Simulation summary

[DFT (PBEsol)] (110)-oriented tetragonal ordered Sc0.75In0.25N surface (No. 123), 4.5-Å-thick slab: specific surface energy = 1.17 J/m2
[SevenNet-0 (machine-learned potential)] (001)-oriented orthorhombic ordered Hf0.5Ti0.5N surface (No. 59), 12.5-Å-thick slab: specific surface energy = 2.45 J/m2
[DFT (PBEsol)] (010)-oriented orthorhombic Ta2GeTe surface (No. 44), 3.6-Å-thick slab: specific surface energy = 1.73 J/m2
[PET-OMat-S (machine-learned potential)] tetragonal FeGa3 (iron trigallide) (No. 136), (001) facet, 16.4-Å-thick slab: specific surface energy = 1.51 J/m2
[DFT (PBE)] (001)-oriented PbCl2-type calcium fluoride surface, 10.4-Å-thick slab (remark: doubtful: it includes the strain energy of another functional's geometry): specific surface energy = 0.47 J/m2; vs measured: CaF2 (Fm-3m): surface energy 0.45 J/m² (experimental)
[DFT (r2SCAN)] (001)-oriented rock-salt titanium carbide surface (No. 225), 17.2-Å-thick slab (remark: doubtful: it includes the strain energy of another functional's geometry): specific surface energy = 1.72 J/m2; vs measured: TiC (Fm-3m): mean surface energy 1.19 J/m² (polycrystal)
[MACE-MPA-0 (machine-learned potential)] (100)-oriented orthorhombic B3As2Sb surface (No. 44), 6.9-Å-thick slab: specific surface energy = 0.80 J/m2
[WC] SnPb2Se2Te (Immm), (100) surface, 8.7 Å film (remark: doubtful: it includes the strain energy of another functional's geometry): specific surface energy = 0.35 J/m2
[PBE+D3(BJ)] (001)-oriented monoclinic BaSeS3 surface (No. 11), 20.4-Å-thick slab (remark: doubtful: it includes the strain energy of another functional's geometry): specific surface energy = 0.39 J/m2
[DFT (PBE)] (11-20)-oriented rhombohedral PtCoOSe surface (No. 160), 6.1-Å-thick slab (remark: doubtful: it includes the strain energy of another functional's geometry): specific surface energy = 0.70 J/m2
[revPBE] (10-11)-oriented trigonal AuAg2 surface (No. 164), 12.0-Å-thick slab (remark: doubtful: it includes the strain energy of another functional's geometry): specific surface energy = 0.56 J/m2
[MACE-MPA-0 (machine-learned potential)] (0001)-oriented alpha-quartz silica surface (No. 152), 10.9-Å-thick slab: specific surface energy = 2.20 J/m2; vs measured: SiO2 (quartz, P3121): mean surface energy 0.78 J/m² (powder)
[PBE+D3(BJ)] (11-20)-oriented trigonal ordered ZnSe0.5Te0.5 surface (No. 156), 8.4-Å-thick slab (remark: doubtful: it includes the strain energy of another functional's geometry): specific surface energy = 0.39 J/m2
[DFT (PBE)] (110)-oriented cubic LiZn surface (No. 221), 12.9-Å-thick slab (remark: doubtful: it includes the strain energy of another functional's geometry): specific surface energy = 0.58 J/m2
[WC] (0001)-oriented phenacite-type germanium nitride surface, 6.2-Å-thick slab (remark: doubtful: it includes the strain energy of another functional's geometry): specific surface energy = 1.96 J/m2
[PET-OMat-S (machine-learned potential)] Ta2Ga3 (P4/m), (100) surface, 9.5 Å film: specific surface energy = 1.43 J/m2
[SevenNet-0+D3(BJ) (machine-learned potential)] (10-10)-oriented wurtzite aluminum arsenide surface (No. 186), 6.9-Å-thick slab: specific surface energy = 0.74 J/m2
[DFT (PBE)] (010)-oriented monoclinic InGa2Sb3 surface (No. 8), 13.5-Å-thick slab: specific surface energy = 0.42 J/m2
[DFT (PBEsol)] (100)-oriented orthorhombic IrCoNiSi6 surface (No. 44), 3.8-Å-thick slab: specific surface energy = 1.70 J/m2
[DFT (PBEsol)] BaIn2Al2 (Imm2), (010) surface, 7.1 Å film: specific surface energy = 0.74 J/m2
[PET-MAD-S 1.6 (machine-learned potential)] rock-salt YN (Fm-3m), (001) surface, 17.2 Å film: specific surface energy = 1.16 J/m2
[DFT (r2SCAN)] (11-20)-oriented hexagonal WCr2P3 surface (No. 187), 9.3-Å-thick slab (remark: doubtful): specific surface energy = 2.60 J/m2
[PET-MAD-S 1.6 (machine-learned potential)] (11-20)-oriented trigonal B4N3P surface (No. 156), 5.4-Å-thick slab: specific surface energy = -0.46 J/m2
[DFT-LDA] (001)-oriented monoclinic gallium oxide surface, 11.3-Å-thick slab (remark: doubtful: it includes the strain energy of another functional's geometry): specific surface energy = 1.64 J/m2
[PET-OMAD-S (machine-learned potential)] (010)-oriented orthorhombic WVO4 surface (No. 65), 10.1-Å-thick slab: specific surface energy = 1.09 J/m2
[r2SCAN+rVV10] (11-20)-oriented rhombohedral LaY4N5 surface (No. 166), 5.3-Å-thick slab: specific surface energy = 2.65 J/m2
[DFT (PBEsol)] L12 AuCu3 (Pm-3m), (111) surface, 8.6 Å film: specific surface energy = 1.42 J/m2
[DFT (PBE)] (11-20)-oriented rhombohedral ordered PbS0.8Se0.2 surface (No. 166), 8.4-Å-thick slab (remark: doubtful: it includes the strain energy of another functional's geometry): specific surface energy = 0.23 J/m2
[DFT (PBE)] AlN (aluminum nitride), (10-10) facet, 8.1-Å-thick slab: specific surface energy = 2.14 J/m2
[DFT (PBE)] orthorhombic NiSi (nickel monosilicide) (No. 59), (010) facet, 9.8-Å-thick slab (remark: doubtful: it includes the strain energy of another functional's geometry): specific surface energy = 1.65 J/m2
[DFT (r2SCAN)] trigonal Mg2Pb (magnesium plumbide) (No. 164), (10-10) facet, 5.9-Å-thick slab: specific surface energy = 0.52 J/m2
[rSCAN] (11-20)-oriented trigonal ordered MgS0.75Te0.25 surface (No. 156), 8.3-Å-thick slab (remark: doubtful: it includes the strain energy of another functional's geometry): specific surface energy = 0.45 J/m2